First-principles data

compound & system & theory & remark & activation barrier from the adsorbed reactant [eV] \\
\hline
the reaction CH3N(C)CHC* → CH3NC* + CHC* on Al/Co-terminated CoAl(110) & - & rev-vdW-DF2 & this method missed its lab check; the program warned about an electronic state; a much lower path may exist & 1.44 \\
surface reaction CCCCC_ads → CCC_ads + C2_ads on TaSi$_{2}$(10$\bar{1}$2), Si termination & - & r²SCAN+rVV10//rev-vdW-DF2 & the same calculation in rev-vdW-DF2 missed its lab check; the surface itself rearranges & 0.86 \\
dissociation step *CHC → *CH + *C on the Si-terminated (111) facet of CoSi$_{2}$ & - & rev-vdW-DF2 & this method missed its lab check & 1.87 \\
reaction Ti(CH3CH(CH2)CH3)F3* → Ti(CH3C(CH2)CH3)F3* + H* on Al-terminated γ-TiAl(110) & - & r²SCAN+rVV10//rev-vdW-DF2 & the same calculation in rev-vdW-DF2 missed its lab check; the barrier may be too low, as DFT didn't follow the whole path; the slab's lower magnetic state isn't used & 0.55 \\
the reaction SiH2I* → SiHI* + H* on Ru/Si-terminated CsCl-type RuSi(110) & - & optB88-vdW//rev-vdW-DF2 & the same calculation in rev-vdW-DF2 missed its lab check & 0.88 \\
surface reaction cyclo[C(CH$_{2}$CH$_{3}$)(SiCl$_{2}$)CHCHCHCH](ads) → cyclo[C(CH$_{2}$CH$_{3}$)(SiCl)CHCHCHCH](ads) + Cl(ads) on IrSi(011) (Si termination, b < a < c setting) & - & rev-vdW-DF2 & this method missed its lab check & 0.39 \\
reaction Ru(acac)2(CO)* → Ru(acac)2* + CO* on Ru(10-15) & acac: acetylacetonate & optB88-vdW//rev-vdW-DF2 & the same calculation in rev-vdW-DF2 missed its lab check & 0.01 \\
the reaction AlF2I* → AlF2* + I* on Al/Ni-terminated NiAl(110) & - & r²SCAN+rVV10//rev-vdW-DF2 & the same calculation in rev-vdW-DF2 missed its lab check; a bond is so stretched that an adsorbate may be little more than its pieces & 0.23 \\